Computed values

Calculations on MgZnSe2 (P3m1) with PBE (remark: without LO-TO splitting) yield an ω$_{max}$(Γ) of 281 cm^-1.
Calculations on N-site As (As$_{N}$) (site 3 of 6) in ordered Ga$_{0.5}$Al$_{0.5}$N (P1) (substituted fraction x = 1/12) with r2SCAN yield an a of 3.218 Å, a lattice parameter b of 5.212 Å, a cell parameter along the c axis of 8.527 Å, an average bond length at the dopant site (4 nearest neighbors) of 2.244 Å and a relative change in volume per atom of 7.324 %.